First-principles data

Σ9(221) boundary in copper with carbon segregated to interstitial site 3 by DFT-r2SCAN -> grain boundary segregation energy per defect -0.38 eV, grain boundary energy per unit area 0.55 J/m2, excess volume 0.431 angstrom, specific GB resistivity γ 0.576 fΩ m²
a Σ3(112) grain boundary in W with H in hole 3 and Si for its tight atom by r²SCAN (on a learned potential's structure, grain ang: 14, mesh ang: 24) -> grain boundary segregation energy per defect -0.0400 eV